Task: estimate the DFT-r2SCAN result for tetragonal SrRhPtSn2 (space group P4/nmm, No. 129).
Answer: real part of the dielectric function at 633 nm -12 and imaginary part of the dielectric function at 633 nm 16

Task: estimate the DFT-r2SCAN result for TmAgSn (space group P-62m).
Answer: real part of the dielectric function at 633 nm 10 and imaginary part of the dielectric function at 633 nm 19

Task: estimate the DFT-r2SCAN result for NbIr5 (space group Cmmm).
Answer: real part of the dielectric function at 633 nm -4.0 and imaginary part of the dielectric function at 633 nm 41

Q: What does r2SCAN+rVV10 give for orthorhombic BaAu2InSe4 (space group I222, No. 23)?
A: The real part of the dielectric function at 633 nm is 7.7 and the imaginary part of the dielectric function at 633 nm is 2.0.

Task: estimate the DFT-r2SCAN result for Pd3PtAl4 (space group R3).
Answer: real part of the dielectric function at 633 nm -3.9 and imaginary part of the dielectric function at 633 nm 17

Q: What does DFT-r2SCAN give for monoclinic Zr4Ir3Pt (space group Pm, No. 6)?
A: The real part of the dielectric function at 633 nm is 8.3 and the imaginary part of the dielectric function at 633 nm is 19.

Q: What does DFT-r2SCAN give for orthorhombic Ni2In2Ga (space group Immm, No. 71)?
A: The real part of the dielectric function at 633 nm is -0.64 and the imaginary part of the dielectric function at 633 nm is 15.

Task: estimate the DFT-r2SCAN result for tetragonal Cu6TiTaS8 (space group P-4m2, No. 115).
Answer: real part of the dielectric function at 633 nm 7.0 and imaginary part of the dielectric function at 633 nm 0.90